Simulation summary

In3Al4As4Sb3 in P1, neutral Sb-on-In antisite (next to 4 Sb), 42-atom cell by r²SCAN → calculated widest gap in the density of states around E_F 0.276 eV
ZrHf2S4Se2, V_Hf× defect (site 2 of 2) in a sheet, simulation box of 36 atoms by HSE06 (remark: doubtful: a hybrid seldom loses a moment, so this one has probably kept a false state from its start) → calculated widest gap in the density of states around E_F 1.153 eV, cell spin magnetic moment 0.000 μ_B, maximum spin magnetic moment on a single atom 0.295 μ_B
TiNa4O4 in P-1 by EV93 → calculated widest gap in the density of states around E_F 3.994 eV, calculated E_LUMO − E_HOMO 3.994 eV
AgHS in C2/m, V_Ag× defect, simulation box of 24 atoms by HSE06 → calculated widest gap in the density of states around E_F 1.826 eV, calculated E_LUMO − E_HOMO 0.000 eV